elementary step CNH* + * → CN* + H* on Ni2Al3(10-11) with Al termination | optB88-vdW//rev-vdW-DF2 (remark: the same calculation in rev-vdW-DF2 missed its lab check) | reaction barrier measured from the adsorbed reactant: 1.48 eV
gas-phase reaction Mo(CO)5(PH3) → Mo(CO)4(PH3) + CO | a collision-limit estimate on PBE0-D3(BJ) (remark: not checked against measurements) | maximum possible log10 k∞ at 200 °C, k∞ in s⁻¹: -1.0 | maximum possible log10 k∞ at 300 °C, k∞ in s⁻¹: 2.4 | maximum possible log10 k∞ at 400 °C, k∞ in s⁻¹: 4.7
amorphous In-Ga-Zn-O (In:Ga:Zn = 3:2:1), O atom (bonded to 1 In and 2 Ga; 3.90 Å from the defect) at interstitial H (charge -1; as H on metal; nearest metals In at 1.8 Å, In at 1.9 Å, Ga at 2.9 Å, Ga at 3.0 Å and Ga at 3.1 Å) | LAK on r2SCAN geometries (remark: such values missed their lab check; a learned potential made the glass; usually not the lowest form at this charge; includes a lasting rearrangement of the glass; the sign means little, as η is near 1) | ¹⁷O quadrupole coupling constant (C_Q): 4.48 MHz
2H-MoS2, selenium-carbon pair (Se_S–C_S), 2H polytype, at the measured lattice, charge 0, atom: Se with 3 Mo at 2.55 Å, 1 C at 2.63 Å and 6 S at 3.22 Å, part of the defect | r2SCAN ΔSCF (remark: such values missed their lab check, which had only other elements) | Se 3d core-level binding energy shift relative to substitutional Se on the S site in charge state 0: -0.02 eV | initial-state component of the Se 3d XPS chemical shift, referenced to selenium substituting for sulfur in the 0 charge state: 0.12 eV | final-state contribution to the Se 3d core-level shift relative to Se on the S site in charge state 0: -0.14 eV
reaction Ir(cod)(Cp)* → Ir(cyclo[CCH2CH2CHCHCH2CH2CH])(Cp)* + H* on Ir(111) precovered with 1.2 (Cp) per nm², 1.61 nm² cell, cod: 1,5-cyclooctadiene | r2SCAN+rVV10//rev-vdW-DF2 (remark: the same calculation in rev-vdW-DF2 missed its lab check on clean surfaces' barriers; any barrier to entering the layer is left out) | transition-state energy relative to the gas-phase reactant: -0.71 eV
gaseous P(NEtMe)2(OH), name: bis(ethylmethylamino)(hydroxy)phosphine | binary-encounter-Bethe (BEB) theory on G0W0 levels//ωB97X-D3(BJ) (remark: this method missed its lab check) | total electron-impact ionization cross section at the peak: 28.5 Å²
clean GaN(10-10), surface Ga atom (bonded to 3 N, and to O of the adsorbate; level with the adsorbate-free surface's top heavy atom) beside intact adsorbed acetylacetone (enol), surface concentration Γ = 1.01 nm⁻² | r2SCAN ΔSCF on r2SCAN+rVV10 geometries (remark: its lab check passed, but had no case like this; at best metastable, as a reacted form is lower) | binding energy offset of the gallium 2p3/2 photoemission peak from the substrate's own peak: 0.29 eV | initial-state Ga 2p3/2 chemical shift referenced to the substrate signal: 0.02 eV | Ga 2p3/2 final-state shift vs. the substrate line: 0.27 eV
amorphous In-Ga-Zn-O (In:Ga:Zn = 2:3:1), Ga atom (bonded to 5 O; 3.91 Å from the defect) (the lower in coupling of 2 such) at an O vacancy holding two H (charge +2; as one H on metal and a hydroxyl; the missing O was bonded to 1 In and 2 Ga; nearest metals Ga at 1.9 Å, In at 2.1 Å, Ga at 2.5 Å, In at 3.1 Å and Ga at 3.5 Å) | HSE06 on r2SCAN geometries (remark: such values missed their lab check; a learned potential made the glass) | C_Q(⁷¹Ga): -14.3 MHz
amorphous In-Ga oxide (In:Ga = 3:1), Ga atom (with a share of the trapped electrons; neighbours O at 1.85, 1.90 and 1.92 Å; nearest metal Ga at 3.06 Å; 1.7 Å from the defect) at an O vacancy (charge 0; the missing O was bonded to 2 In and 2 Ga; nearest metals Ga at 1.7 Å, In at 2.3 Å, Ga at 2.4 Å, In at 2.5 Å and Ga at 3.5 Å) | LAK on r2SCAN geometries (remark: such values missed their lab check; a learned potential made the glass; the structure isn't a minimum in HSE06; it may ionize in a larger cell) | C_Q(⁷¹Ga): 11.5 MHz | quadrupolar asymmetry: 0.17
InGaZnO4 (P2/m), vacancy-silicon pair (V_In–Si_Ga), ordered cation arrangement, at the In site with 6 O nearest neighbours, mean distance 2.19 Å, net magnetization 2 μB in charge state +2 and 1 μB in charge state +1 | HSE06 + one-dimensional multiphonon theory (remark: the same atoms are lower as another defect; from an extrapolated curve; such values missed their lab check badly, and real capture can be far faster) | direct non-radiative multiphonon capture cross-section for holes at 300 K, defect initially in charge state +1: 1.3e-19 cm² | direct non-radiative multiphonon capture cross-section for holes at 150 K, defect initially in charge state +1: 5.2e-21 cm² | direct non-radiative multiphonon capture cross-section for holes at 450 K, defect initially in charge state +1: 5.9e-19 cm² | hole capture coefficient Cp at 300 K by direct multiphonon capture, initial charge state +1: 1e-12 cm³/s | apparent activation energy Eσ for hole capture at charge +1, from the cross-section near 300 K: 0.11 eV
aqueous acid attack by H3O⁺ on cluster-modeled SiO2 (Si(OSiH3)(OH)2-OSiH3) with hydrolytic Si-O bond rupture, etchant 1 mol dm⁻³, 1 additional explicit solvent water, associative mechanism | ωB97M-V/C-PCM//B3LYP-D4 (remark: this method missed its lab check; with so few waters the barrier may be far off) | activation free energy at 25 °C (largest rise from the reactants or any earlier minimum): 72.8 kJ/mol | log10 k (Eyring, per bond, k in s⁻¹, 25 °C, 1 M etchant): 0.0
pristine (0001) facet of Re, ordered monolayer of the amine C12H27N (R-NH2 → RNH2*, R = dodecyl), packing density 3.81 molecules/nm², 1 per supercell | rev-vdW-DF2 | N_gauche in the tails: 0 per cell | average number of bonds to the surface: 1 per molecule | adsorbate nitrogen to surface rhenium bond length: 2.29 Å